{"compound": "molybdenum", "space_group": "#229", "system": "(100) cleavage with Pb replacing Mo atoms at the fracture plane, Pb coverage 2.52 atoms nm⁻² or 1 per 4 primitive 1×1 cells, no net cell charge, cleavage through a 1.58 Å interlayer gap", "method": "PBEsol on rescaled r2SCAN geometries", "remark": "not checked against measurements; may be of another magnetic state", "ideal work of separation to form two relaxed surfaces [J/m^2]": 5.35}
{"compound": "iridium", "space_group": "#225", "system": "(111) cleavage with Os replacing Ir atoms at the fracture plane, Os coverage 3.91 atoms nm⁻² or 1 per 4 primitive 1×1 cells, no net cell charge, cleavage through a 2.22 Å interlayer gap", "method": "RPBE on rescaled r2SCAN geometries", "remark": "not checked against measurements", "ideal work of separation to form two relaxed surfaces [J/m^2]": 4.33}